Computed values

Sn substituting for Al in AgAlSe2 [P-4m2] (1 in 8) was studied in PBEsol (remark: doubtful: the moment doesn't fit the electron count, so bands are partly filled on this k-mesh), where its total spin magnetic moment of the cell equals 0.779 μ_B and its maximum site-projected spin moment equals 0.115 μ_B. Within LDA, triclinic VP2O7 [P1] (remark: doubtful) is found to have a calculated largest energy gap near the Fermi level of 2.572 eV.